Computed values

At the a learned potential, quasi-harmonic to first order, on a structure that the potential relaxed and DFT didn't level, CeLaTeF₄ (P6₃mc) shows a thermal expansion along c at 300 K by a learned potential of 13.6 10⁻⁶/K.

Experiment gives LaNbO4 (monoclinic fergusonite-type, C2/c) a linear thermal expansion coefficient of 14 10⁻⁶/K (average below the monoclinic-tetragonal transition). According to a learned potential, quasi-harmonic to first order, on a structure that the potential relaxed and DFT didn't, lanthanum niobate (I4₁/amd) has a thermal expansion along c at 300 K by a learned potential of 8.3 10⁻⁶/K.